Computed values

We ran r2SCAN+rVV10 on the band of the torsion of OH bonded to Si (mixed with the motion of the slab's own bonds; rock of CH3 bonded to Si; the lower in wavenumber of 2 such; one mode per cell) at the reacting site after the step O-H* + SiMe2(NMe2)2 → O-SiMe(NMe2)2* + CH4 on amorphous SiO2 with 4.1 OH per nm² (1.5 nm² cell) (remark: such values missed their lab check in r2SCAN+rVV10; one small patch, and a learned potential made the glass; the product may have lower forms; less sure, as it couples to atoms that were held) and found that its harmonic wavenumber is 789 cm-1.